{"compound": "GePb3C3Sn", "space_group": "Pmm2", "method": "SevenNet-l3i5 (machine-learned potential)", "formation enthalpy [eV per atom]": 1.1}